1. HfVAlC (P-6m2, hexagonal), P3m1 order with 0% unlike pairs: DFT (r2SCAN) (remark: doubtful: it includes the strain energy of another functional's geometry) energy relative to the P-3m1 ordering with 0% unlike pairs 5.482 meV per atom
2. HfTaAlC (P-6m2, hexagonal): DFT (PBEsol) (remark: doubtful: it includes the strain energy of another functional's geometry) energy relative to the P-3m1 ordering with 0% unlike pairs -30.97 meV per atom